Simulation summary

polar orthorhombic Hf0.5Zr0.5O2(111) thin film (space group Pca2_1) with molybdenum (111) top and bottom electrodes shorted together, MFM stack with abrupt interfaces, single-domain ordered-alloy FE of 6 cation layers, BCC molybdenum strained to the FE lattice, P counted from nonpolar cubic fluorite | RPBE on r2SCAN+rVV10 geometries (remark: not checked against measurements; the electrode is strained by up to 7.2%) | out-of-plane E-field in the film (negative if depolarizing): 1.8 MV/cm
gaseous SnMe2(SiH3)⁻, singlet, anion of: dimethyl(silyl)tin | ωB97X-D3(BJ) | distance between the central Sn atom and a coordinating C atom: 2.227 Å | Sn–Si distance: 2.615 Å | C–Sn–C valence angle: 94 degrees | θ(C–Sn–Si): 92 degrees
polar orthorhombic (Pca21) HfO2 with La on 12.5% of the cation sites and Ta on 12.5% of the cation sites, stress-free, one quasi-random Hf24La4Ta4O64 cell, uniform polarization reversal with oxygen crossing the cation planes, through Pbcm | LDA (remark: not checked against measurements; the polar phase is strongly distorted) | energy barrier for polarization reversal: 126.0 meV per formula unit | relative energy of the reversed state (initial state = 0, dopants not redistributed): 4.4 meV per formula unit | P_s along c (ΔP/2): 68.6 μC/cm²
B2 NiAl (space group Pm-3m), Ir on Ni's site | PBEsol (remark: not checked against measurements) | Ω_rel: 4.3 Å^3 | biaxial strain coefficient of the formation energy, (001) plane, tensile strain positive: -32 meV/% | dE_f/dε (uniaxial stress ∥ [100], tensile ε > 0): -10 meV/%
Gd- and Ta-codoped o-Hf0.5Zr0.5O2 (Pca2₁), Gd at 12.5% and Ta at 12.5% of the cation sublattice, zero stress, single Hf12Zr12Gd4Ta4O64 SQS, homogeneous polarization switching via the tetragonal phase | r2SCAN+rVV10 (remark: not checked against measurements) | energy barrier for polarization reversal: 36.6 meV per formula unit | relative energy of the reversed state (initial state = 0, dopants not redistributed): -4.6 meV per formula unit | P_s along c (ΔP/2): 52.5 μC/cm²
binding of HF to [WO3F(OH)]²⁻ in water to give [WO2F2(OH)2]²⁻ | r2SCAN-D4/SMD//B3LYP-D4 with no outer waters (remark: not checked against measurements, and ωB97M-V/SMD's mean absolute error on binding constants is 8.1 log units) | common logarithm of the reaction equilibrium constant at 25 °C: 8.9
a shorted capacitor of polar (Pca21) Hf0.5Zr0.5O2 (001) between W(110) electrodes, 8 cation planes thick, ordered alloy, bcc W strained to fit the film, abrupt single-domain model, polarization counted from cubic fluorite, with Y in place of all the outermost cations and 1/2 O removed for each outermost cation at its top interface, at the top electrode | RPBE on r2SCAN+rVV10 geometries (remark: the same calculation in r2SCAN+rVV10 missed its lab check; includes any change in the interface's bonding) | change in electron Schottky barrier height on polarization reversal (P away from minus toward the electrode): 1.46 eV
hydrogen-doped R3m InGaZnO4 with a dopant concentration of 1.4×10²¹ cm⁻³ (2.78% of the oxygen sites), crystal with Ga and Zn in separate layers, periodic array of neutral dopants, site beside 1 Ga and 3 Zn, at the undoped r2SCAN lattice, site symmetry m, no spin-orbit coupling | r²SCAN (remark: the same calculation in HSE06 missed its lab check) | computed band gap change of the undoped host at the same electron concentration in a jellium background: -0.002 eV | optical gap widening in a charged cell of the undoped host with as many extra electrons and a uniform positive background: 1.355 eV | conductivity effective mass of the undoped host with an equal electron concentration in jellium: 0.465 m_0 | unscreened free-carrier plasma energy of the undoped crystal with as many electrons and a uniform neutralising background: 2.01 eV